Calculated properties

| Compound | Symmetry | Case | Method | Remark | Maximum zone-center phonon frequency (no LO-TO splitting) [cm^-1] |
|---|---|---|---|---|---|
| ZrHfN2 | P4/mmm | on the lattice of ZrTiN2 | DFT-PBEsol | without LO-TO splitting | 604 |